Calculated properties

Q: What does r²SCAN give for the (As_Ge–Sb_Ge) defect complex in Ge (at the measured lattice, charge 0, atom: Ge with 1 As at 2.43 Å and 3 Ge at 2.45 to 2.46 Å, 2.4 Å from the defect)?
A: The ground-state Bader charge of Ge is 0.09 e and the shift in the QTAIM atomic charge of Ge from its value in the defect-free crystal is 0.09 e.

Task: estimate the r²SCAN result for Ge_i diffusion in Ni3Si (space group No. 221).
Answer: q_Bader(Ge) at the transition state -0.05 e, m_Ge at the TS 0 μB, relaxation volume ΔV_rel at the transition state 24.5 Å³, d_min(Ge-Ni) at the TS 2.10 Å and d_min(Ge-Si) at the TS 2.34 Å

Task: estimate the r²SCAN result for Ge_P in MoP (space group No. 187).
Answer: Ge Bader charge -0.34 e, magnetic moment on the Ge atom 0 μB, V_rel 3.2 Å³, minimum Ge-Mo distance 2.51 Å and minimum Ge-P distance 3.16 Å

Q: What does r²SCAN give for Ge diffusion by exchange with a vacancy in RhAl (space group No. 221) (substituting for Rh, as a complex with a vacant Rh site)?
A: The germanium Bader net charge in the minimum-energy state is -1.43 e, the local magnetic moment on Ge in the most stable configuration is 0 μB, the relaxation volume in the lowest-energy state is 1.7 Å³, the shortest Ge–Al interatomic distance in the most stable configuration is 2.62 Å and the shortest Ge–Rh interatomic distance in the most stable configuration is 2.95 Å.